[GGA-PBEsol] β-Si3N4(0001) with 6.0 NH2/nm² and 6.0 NH/nm², band of the wag of NH2 bonded to Hf and Si (mixed with the Si-N stretch of NH2 bonded to Hf and Si; the 2nd highest in wavenumber of 3 such; one mode per cell) at the reacting site after the step N-HfCl3* + N2H4 → N-HfCl2(NHNH2)* + HCl (earlier: HfCl4 binds at N-H and loses Cl as HCl), lateral cell size 1.5 nm² (remark: not checked against measurements; the product may have lower forms; rough, from few k-points): total in-plane IR intensity per cell (both components added) = 160 km/mol